the reaction RuCp2* → Ru(cyclo[CCHCHCHCH])(Cp)* + H* on Ru(0001) by rev-vdW-DF2 (remark: this method puts whole depositions too far uphill) -> reaction energy (each species adsorbed separately) -2.46 eV
gaseous La(iPr-fmd)2⁻, singlet, anion of: bis(N,N'-diisopropylformamidinato)lanthanum by PBE0-D3(BJ)//ωB97X-D3(BJ) -> electronic energy of the triplet relative to the singlet 0.19 eV
amorphous InGaZnO_x (In/Ga/Zn molar ratio 10/1/1), O atom (bonded to 3 In and 1 Ga at 1.85 to 2.23 Å), defect-free, quenched sample 4 by r2SCAN (remark: such values missed their lab check; a learned potential made the glass) -> quadrupole coupling C_Q of ¹⁷O 2.08 MHz, field-gradient asymmetry η 0.69
bare (110)-oriented molybdenum surface, surface Mo atom (bonded to 10 Mo, and to N and Ta of the adsorbate; 0.2 Å above the adsorbate-free surface's top heavy atom) beside the adsorbed product of the step Ta(NMe2)5 → Ta(NMe2)4* + NMe2*, coverage 0.89 per nm² by r2SCAN ΔSCF on r2SCAN+rVV10 geometries (remark: its lab check passed, but had no case like this; the product may have lower forms) -> core-level Mo 3d5/2 binding energy (from the Fermi level, calibrated to one measured line) 227.76 eV, core-level Mo 3d5/2 binding-energy shift (relative to the substrate's own line) -0.14 eV, initial-state part of the Mo 3d5/2 shift (relative to the substrate's own line) -0.07 eV, final-state (screening) part of the Mo 3d5/2 shift (relative to the substrate's own line) -0.07 eV
reaction Al(CH3CH(CH2)CH3)2(iPr-amd)* → Al(CH3CH(CH2)CH3)2* + iPr-amd* on Al/Ni-terminated NiAl(110), iPr-amd: N,N'-diisopropylacetamidinate by optB88-vdW//rev-vdW-DF2 (remark: this method puts whole depositions too far uphill) -> reaction energy (each species adsorbed separately) -0.19 eV
an isolated pair of neutral N and Rb atoms, lowest electronic state found, classical scattering by the repulsive part of the potential, by centre-of-mass energy by scalar-relativistic LDA (remark: not checked against measurements) -> momentum-transfer cross section (at 100 eV) 2.55 Å², momentum-transfer cross section (at 300 eV) 1.51 Å², momentum-transfer cross section (at 1000 eV) 0.699 Å², momentum-transfer cross section (at 3000 eV) 0.306 Å²
WC-type tantalum(III) nitride, Ga_Ta by r2SCAN (remark: not checked against measurements) -> relaxation volume 0.3 Å³, slope of the formation energy with tensile biaxial strain in the (001) plane 37 meV/%, slope of the formation energy with tensile strain under uniaxial stress along [100] 13 meV/%
an isolated pair of neutral H and Cs atoms, lowest electronic state found, classical scattering by the repulsive part of the potential, by centre-of-mass energy by scalar-relativistic MP2 (remark: not checked against measurements; less sure, as one determinant describes the pair poorly) -> momentum-transfer cross section (at 1000 eV) 0.222 Å², momentum-transfer cross section (at 3000 eV) 0.0715 Å²
W (110), bare, reaction Hf(NMe2)4 → Hf(NMe2)3* + NMe2* (Hf(NMe2)4 = tetrakis(dimethylamido)hafnium) at a full inhibitor layer of butanethiol (bound by BuSH → C4H9* + S* + ½ H2; 2.7 per nm²), 1.48 nm² cell by r2SCAN+rVV10 (remark: the inhibitors move aside, over an unknown barrier) -> Bader charge of the reacting W atom at the transition state 0.46 e, Bader charge of the reacting Hf atom at the transition state 2.35 e, Bader charge of the reacting N atom at the transition state -1.21 e
Si(111), with one H on each top Si atom, then modified (H replaced by F: 5.2 per nm²), recoil ejection of SiF from the surface, kick along the outward normal to the group SiF as a whole, which has 3 Si-Si bonds to the surface and whose Si lies 1.62 Å below the highest atom, 1.15 nm² cell at 0 K by r2SCAN molecular dynamics (remark: this method missed its lab check on differences between elements' cohesive energies; the threshold for a recoil of one of its atoms alone could be quite different) -> threshold recoil energy 7.26 eV, ratio of the threshold recoil energy to the frozen-atom removal energy 1.18
InGaZnO4 in a low-density amorphous state at 5.53 g/cm³, O atom (bonded to 1 In, 1 Ga and 1 Zn; 3.86 Å from the defect) at an O vacancy (charge 0; the missing O was bonded to 1 In and 2 Ga; nearest metals Ga at 1.5 Å, In at 1.7 Å, Ga at 2.5 Å, Zn at 3.3 Å and In at 3.4 Å) by r2SCAN (remark: not checked against measurements; a learned potential made the glass; with the core hole its sign may differ) -> initial-state O 1s binding-energy shift (relative to its element's mean in the defect-free film) -0.45 eV, initial-state O 1s binding-energy shift (relative to the same atom without the defect) -0.36 eV
amorphous WO3 with 4.1 OH per nm² (a model of tungsten's native oxide), carrying the product of O-H* + Ru(EtCp)2 → O-Ru(EtCp)* + EtCpH, H2 adsorbed, 1.46 nm² cell by r2SCAN+rVV10 (remark: one patch of a glass that a learned potential made) -> shortest distance from the molecule's H to the surface's Ru 1.75 Å, elongation of the molecule's most stretched H-H bond on adsorption 15 %, net Bader charge of the adsorbed molecule -0.02 e
gas-phase reaction SnMe3(CH2SiMe3) → SnMe3 + CH2SiMe3 by a collision-limit estimate on ωB97M(2)//PBE0-D3(BJ) (remark: not checked against measurements) -> log10 of an upper bound on the high-pressure rate constant in s⁻¹ (200 °C) -13.3, log10 of an upper bound on the high-pressure rate constant in s⁻¹ (300 °C) -7.4, log10 of an upper bound on the high-pressure rate constant in s⁻¹ (400 °C) -3.3
gas-phase dissociative electron attachment e⁻ + W(NtBu)2(NMe2) → W(NtBu)(NMe2) + NtBu⁻ by B2GP-PLYP-D3(BJ)//ωB97X-D3(BJ) (remark: not checked against measurements; a ground state's spin is unsure) -> thermochemical threshold energy at 0 K 5.98 eV
vacuum-separated ZrO2 (101) slab containing 6 cation planes and constructed from the tetragonal structure (space group P42/nmc), indexed on a 3.6 × 3.6 × 5.2 Å cell, bare, doped with 2 Y for Zr and 1 O vacancy per 45 Å² cell, dopants in the outermost cation layer by r2SCAN on r2SCAN+rVV10 geometries (remark: not checked against measurements) -> solution energy (taking up bixbyite Y2O3 and giving off monoclinic ZrO2) -0.652 eV per Y, change on doping in the vacuum-level step (face near the dopants minus far face) -0.49 eV
O-vacancy defect near the interface of an amorphous HfO2 film on amorphous In2O3, 0.6 Å into the amorphous In2O3 from interface 1 by r2SCAN (remark: one site in one model; one charge is only metastable; the glass itself may hold the carrier; a lower structure may be missing; the same calculation in HSE06 missed its lab check) -> transition level above valence band of amorphous In2O3 (+2/+1) 1.90 eV, transition level above valence band of amorphous In2O3 (+2/0) 1.54 eV